Calculated properties

A surface Al atom (bonded to 3 O, and to Cl of the adsorbate; 0.4 Å above the adsorbate-free surface's top heavy atom; one of 3 alike) beside intact adsorbed TiCl4 on pristine (0001) facet of α-phase Al2O3 (coverage = 0.73/nm2) was studied in HSE06 ΔSCF on r2SCAN+rVV10 geometries (remark: its lab check passed, but had no case like this; partly dissociated, with a bond stretched by over 18%; its calibration, in a metal, may not carry over), where its BE(Al 2p3/2) relative to E_vac of the surface prior to adsorption (single-line experimental calibration) equals 79.02 eV.